With harmonic transition-state theory on optB88-vdW//rev-vdW-DF2, we obtain for the reaction BHOH* → BH* + OH* on Mo(321) (remark: the same calculation in rev-vdW-DF2 missed its lab check on barriers) a log10 k_fwd (s⁻¹) at 200 °C of 8.9, a log10 k_fwd (s⁻¹) at 300 °C of 9.6, a log10 k_fwd (s⁻¹) at 400 °C of 10.1 and a log10(k_rev/s⁻¹) at 300 °C, per site at unit coverages of 3.7.
With harmonic transition-state theory on RPBE//rev-vdW-DF2, we obtain for the reaction CH2CHCHCH* + O* → CH2CHCHC* + OH* on Ru(10-11) a log₁₀(k1/s⁻¹), forward step, per site with θ = 1 for each adsorbed reactant, T = 200 °C of 3.0, a log₁₀(k1/s⁻¹), forward step, per site with θ = 1 for each adsorbed reactant, T = 300 °C of 4.8, a log₁₀(k1/s⁻¹), forward step, per site with θ = 1 for each adsorbed reactant, T = 400 °C of 6.1 and a log10(k_rev/s⁻¹) at 300 °C, per site at unit coverages of 4.6.
With harmonic transition-state theory on rev-vdW-DF2, we obtain for the reaction CH3CH2I* → CH3CHI* + H* on Rh(111) (remark: this method missed its lab check on barriers; only an estimate, as no saddle converged; further bonds break past the saddle) a log10 k_fwd (s⁻¹) at 200 °C of -0.7, a log10 k_fwd (s⁻¹) at 300 °C of 1.7, a log10 k_fwd (s⁻¹) at 400 °C of 3.5 and a log10 of the reactive sticking coefficient at 300 °C of -3.1.
With harmonic transition-state theory on RPBE//rev-vdW-DF2, we obtain for the dissociation of adsorbed CHNH into adsorbed CNH and H on Ir(111) a log10 k_fwd (s⁻¹) at 200 °C of 3.9, a log10 k_fwd (s⁻¹) at 300 °C of 5.5, a log10 k_fwd (s⁻¹) at 400 °C of 6.6 and a log10(k_rev/s⁻¹) at 300 °C, per site at unit coverages of 1.7.